Ca2Pd2In3, (110) film, about 8 Å thick (on the ordered crystal's own axes), with Ba for the outermost Ca; HSE06; E$_{vac}$ − E$_{F}$ 2.25 eV
SrRhAuGa$_{2}$(110) in P4/nmm, no. 129, 6.5 Å slab; HSE06; E$_{vac}$ − E$_{F}$ 3.50 eV
PtPd3 in I4/mmm, (100) surface, 7.8 Å film; HSE06; E$_{vac}$ − E$_{F}$ 5.25 eV
Pt$_{2}$Cu(001) in I4/mmm, no. 139, 16.7 Å slab; LDA+SOC; E$_{vac}$ − E$_{F}$ 6.02 eV
NbSn2S6 in P-31m, sheet, 2 layers; r²SCAN+D3(BJ) (remark: doubtful: the cells may differ in a second way, such as a distortion that only some of them made, so their differences needn't come from the stated change); E$_{vac}$ − E$_{F}$ 6.01 eV
ErPt in Pnma, (100) surface, 3.5 Å film; PBEsol; E$_{vac}$ − E$_{F}$ 2.49 eV
Au$_{3}$Cu$_{7}$(100) in C2/m, no. 12, 19.9 Å slab; HSE06; E$_{vac}$ − E$_{F}$ 4.46 eV
Ti3Ru in P4/mmm, (110) surface, 4.3 Å film; r2SCAN; E$_{vac}$ − E$_{F}$ 4.12 eV
W$_{2}$Al(11$\bar{2}$0) in P$\bar{3}$m1, no. 164, 8.9 Å slab; r2SCAN; E$_{vac}$ − E$_{F}$ 4.91 eV
Zr$_{2}$Nb$_{2}$C$_{3}$(11$\bar{2}$0) in R$\bar{3}$m, no. 166, 8.0 Å slab; HSE06; E$_{vac}$ − E$_{F}$ 3.17 eV
RuPt(11$\bar{2}$0) in P$\bar{6}$m2, no. 187, 8.2 Å slab; WC; E$_{vac}$ − E$_{F}$ 5.12 eV
Sn$_{2}$Te$_{2}$Se in R$\bar{3}$m, no. 166, free-standing 2D crystal, 1L; LDA; E$_{vac}$ − E$_{F}$ 4.97 eV